Computed values

compound  space group  theory  result
Nd4Mg3Co2  P2/m  r²SCAN  average Bader charge of Nd 0.89 e; average Bader charge of Mg -0.07 e; average Bader charge of Co -1.68 e
LaScGeO5  C2/c  r²SCAN  average Bader charge of La 2.22 e; average Bader charge of Sc 2.13 e; average Bader charge of Ge 2.43 e; average Bader charge of O -1.35 e